First-principles data

Task: estimate the r²SCAN on HSE06 geometries result for a vacancy on the silicon sublattice next to oxygen at an interstitial site in beta-silicon nitride (charge +3, spin 1/2, about C1 symmetry, nucleus: N with 1 O at 1.41 Å and 2 Si at 1.72 to 1.74 Å, 2.26 Å from the atom with the most spin).
Answer: C_Q(¹⁴N) 7.90 MHz and N↑ − N↓ in the atom's Voronoi cell 0.015 electrons